When Cs3Cr2Cl9 [P63/mmc] is calculated with r2SCAN+U+rVV10, the formation energy is -1.9 eV atom⁻¹.
We ran DFT (r2SCAN) on Eu2IrGa3 [P63/mmc] and found that its formation energy is -0.7 eV atom⁻¹.
We ran r2SCAN+U on Zn2Cr3O8 [P63mc] and found that its formation energy is -1.9 eV atom⁻¹.
When Ba3Sb2O8 [R-3m] is calculated with DFT (r2SCAN), the formation energy is -2.3 eV atom⁻¹.
We ran r2SCAN+U on CaFePuO6 [P-31c] and found that its formation energy is -2.5 eV atom⁻¹.
When Sc3Ir4Al [Pmmm] is calculated with DFT (r2SCAN), the formation energy is -1.1 eV atom⁻¹.
We ran DFT (r2SCAN) on Ca2Cu15Ag2 [R-3m] and found that its formation energy is 0.0 eV atom⁻¹.
We ran DFT (r2SCAN) on Ti4Cr2Ge5 [Ibam] and found that its formation energy is -0.5 eV atom⁻¹.
When ZrNb3C4 [Cmmm] is calculated with DFT (r2SCAN), the formation energy is -0.7 eV atom⁻¹.
When BaAgCd2F8 [P-1] is calculated with DFT (r2SCAN), the formation energy is -2.6 eV atom⁻¹.
When Ba3LaTe4 [Cmmm] is calculated with r2SCAN+rVV10, the formation energy is -2.0 eV atom⁻¹.
When Sr2CrTaO6 [I4/m] is calculated with r2SCAN+U, the formation energy is -3.2 eV atom⁻¹.
We ran DFT (r2SCAN) on Na2Np2HfS6 [C2/m] and found that its formation energy is -1.9 eV atom⁻¹.
When K4BaNp3O12 [Im-3m] is calculated with DFT (r2SCAN), the formation energy is -2.9 eV atom⁻¹.
When MnPt3Ge [P-1] is calculated with DFT (r2SCAN), the formation energy is -0.5 eV atom⁻¹.
We ran DFT (r2SCAN) on ordered Hf0.5Ti1.5BiAs [P3m1] and found that its formation energy is -0.7 eV atom⁻¹.
When Tl2MnI5 [P1] is calculated with r2SCAN+U+rVV10, the formation energy is -0.6 eV atom⁻¹.
When CaScAu4Al2 [R-3m] is calculated with DFT (r2SCAN), the formation energy is -0.7 eV atom⁻¹.
We ran DFT (r2SCAN) on K3NaHg2F9 [P-3m1] and found that its formation energy is -2.3 eV atom⁻¹.
When ordered Rb0.5K1.5InI3 [C2/m] is calculated with r2SCAN+rVV10, the formation energy is -1.3 eV atom⁻¹.
We ran DFT (r2SCAN) on ZrCrP [P4/nmm] and found that its formation energy is -1.0 eV atom⁻¹.
We ran r2SCAN+rVV10 on BaAl2Sb2 [R-3m] and found that its formation energy is -0.6 eV atom⁻¹.
When C19H14F3N3 [P-1] is calculated with r2SCAN+rVV10, the formation energy is -0.2 eV atom⁻¹.
When Zr4CoAl [P4/mcc] is calculated with DFT (r2SCAN), the formation energy is -0.2 eV atom⁻¹.
When Ag7SnSe6 [R3] is calculated with DFT (r2SCAN), the formation energy is -0.1 eV atom⁻¹.
We ran r2SCAN+rVV10 on Ba3Ni [Cmcm] and found that its formation energy is 0.1 eV atom⁻¹.
When CaNiNb2N4 [Cmcm] is calculated with DFT (r2SCAN), the formation energy is -1.0 eV atom⁻¹.
When Tl3CuCd2F9 [C2/m] is calculated with DFT (r2SCAN), the formation energy is -2.1 eV atom⁻¹.
We ran r2SCAN+rVV10 on Pb5CdBr12 [C2/m] and found that its formation energy is -1.0 eV atom⁻¹.
We ran r2SCAN+rVV10 on Fr2Hg3Sn2S8 [P-1] and found that its formation energy is -0.7 eV atom⁻¹.
When Hf4AuSi4 [C2/m] is calculated with DFT (r2SCAN), the formation energy is -0.8 eV atom⁻¹.
We ran DFT (r2SCAN) on PdAuZn5 [P4/mmm] and found that its formation energy is -0.2 eV atom⁻¹.